Calculated properties

Compound	Symmetry	Theory	Result
Rb3VBr6	P21/c	r²SCAN+U+rVV10	per-atom electron population of the occupied Rb(4p) states 6.0; normalized first moment of the occupied Rb 4p projected density of states about the VBM -9.45 eV; per-atom electron population of the occupied V(3d) states 3.4; normalized first moment of the occupied V 3d projected density of states about the VBM -1.55 eV; per-atom electron population of the occupied Br(4p) states 5.6; normalized first moment of the occupied Br 4p projected density of states about the VBM -1.47 eV
ScCrIr2Sb2	Pmn2_1, orthorhombic	r2SCAN	per-atom electron population of the occupied Sb(5s) states 1.6; centroid of the occupied Sb 5s PDOS (EF = 0) -10.11 eV; per-atom electron population of the occupied Sb(5p) states 3.5; centroid of the occupied Sb 5p PDOS (EF = 0) -3.79 eV
C3H8N2S2	P21/c	r²SCAN+rVV10	per-atom electron population of the occupied C(2p) states 2.6; normalized first moment of the occupied C 2p projected density of states about the VBM -5.94 eV; per-atom electron population of the occupied H(1s) states 0.6; normalized first moment of the occupied H 1s projected density of states about the VBM -6.84 eV; per-atom electron population of the occupied N(2p) states 3.7; normalized first moment of the occupied N 2p projected density of states about the VBM -7.31 eV
Mg3Cu8Zn	R3m, rhombohedral	r2SCAN	per-atom electron population of the occupied Cu(3d) states 9.8; centroid of the occupied Cu 3d PDOS (EF = 0) -3.18 eV; per-atom electron population of the occupied Zn(3d) states 10; centroid of the occupied Zn 3d PDOS (EF = 0) -7.48 eV
Pd14AgSn	P4/mmm, tetragonal	r2SCAN	per-atom electron population of the occupied Sn(5p) states 2.4; centroid of the occupied Sn 5p PDOS (EF = 0) -4.24 eV
BaNiN	P4/mmm, tetragonal	r2SCAN	per-atom electron population of the occupied Ba(5p) states 6.0; centroid of the occupied Ba 5p PDOS (EF = 0) -13.49 eV; per-atom electron population of the occupied Ni(3d) states 8.6; centroid of the occupied Ni 3d PDOS (EF = 0) -2.27 eV; per-atom electron population of the occupied N(2p) states 4.4; centroid of the occupied N 2p PDOS (EF = 0) -3.84 eV
Zr4Cr4MnFe3	Amm2, orthorhombic	r2SCAN	per-atom electron population of the occupied Zr(4d) states 3.2; centroid of the occupied Zr 4d PDOS (EF = 0) -1.90 eV; per-atom electron population of the occupied Cr(3d) states 5.0; centroid of the occupied Cr 3d PDOS (EF = 0) -2.08 eV; per-atom electron population of the occupied Mn(3d) states 5.7; centroid of the occupied Mn 3d PDOS (EF = 0) -2.38 eV
BaSc2Se4	Cmcm, orthorhombic	r²SCAN+rVV10	per-atom electron population of the occupied Ba(5p) states 6.0; normalized first moment of the occupied Ba 5p projected density of states about the VBM -12.42 eV; per-atom electron population of the occupied Sc(3d) states 1.6; per-atom electron population of the occupied Se(4p) states 4.9; normalized first moment of the occupied Se 4p projected density of states about the VBM -2.22 eV
Y4SiAs2S	P2/m, monoclinic	r2SCAN	per-atom electron population of the occupied Y(4d) states 2.0; per-atom electron population of the occupied Si(3p) states 3.2; centroid of the occupied Si 3p PDOS (EF = 0) -1.31 eV; per-atom electron population of the occupied As(4s) states 1.5; centroid of the occupied As 4s PDOS (EF = 0) -10.58 eV; per-atom electron population of the occupied As(4p) states 4.0
ZrAl2Si	I4/mmm, tetragonal	r2SCAN	per-atom electron population of the occupied Zr(4d) states 3.5; centroid of the occupied Zr 4d PDOS (EF = 0) -2.83 eV; per-atom electron population of the occupied Al(3p) states 2.1; centroid of the occupied Al 3p PDOS (EF = 0) -4.07 eV; per-atom electron population of the occupied Si(3p) states 2.6; centroid of the occupied Si 3p PDOS (EF = 0) -3.98 eV
Zn2SiS4	I-42m, tetragonal	r2SCAN	per-atom electron population of the occupied Zn(3d) states 10; normalized first moment of the occupied Zn 3d projected density of states about the VBM -6.07 eV; per-atom electron population of the occupied Si(3p) states 2.2; per-atom electron population of the occupied S(3p) states 4.9; normalized first moment of the occupied S 3p projected density of states about the VBM -2.45 eV
Mn2Co4Zn3	P-3m1, trigonal	r2SCAN	per-atom electron population of the occupied Mn(3d) states 5.8; centroid of the occupied Mn 3d PDOS (EF = 0) -2.10 eV; per-atom electron population of the occupied Co(3d) states 7.9; centroid of the occupied Co 3d PDOS (EF = 0) -1.98 eV; per-atom electron population of the occupied Zn(3d) states 9.9; centroid of the occupied Zn 3d PDOS (EF = 0) -7.35 eV